Computed values

formula  system  method  remark  stable charge with the Fermi level at the VBM of β-Ga2O3 [e]  stable charge with the Fermi level at the CBM of β-Ga2O3 [e]
N on O's site with added H near the interface of amorphous Al2O3 on β-Ga2O3(-201)  3.3 Å into the β-Ga2O3 from interface 1  r²SCAN  one site in one model; shallow levels aren't counted; the passivant doesn't stay bonded at the defect; a charge that is stable in HSE06 wasn't tried in r2SCAN  3  0.00